Calculations on GaN (P63mc) at a doping level of 1.2×10²¹ cm⁻³ (2.78% substitution of Ga by Ti) (periodic array of neutral dopants, undoped r2SCAN lattice, site symmetry m, no SOC) with TASK on r2SCAN geometries (remark: not checked against measurements; another form is close in energy, and other methods may prefer it; dopant states pin the Fermi level, so the carrier count is an estimate) yield a mean energy of the third-lowest majority-spin Ti d conduction-band level relative to the VBM of 4.97 eV, a bottom of the third-lowest majority-spin Ti d level in the conduction band (above the valence band edge) of 4.49 eV, a top of the third-lowest majority-spin Ti d level in the conduction band (above the valence band edge) of 5.29 eV, a filling of the third-lowest majority-spin Ti d level in the conduction band of 0.0 % and a share on Ti of the third-lowest majority-spin Ti d level in the conduction band of 56 %.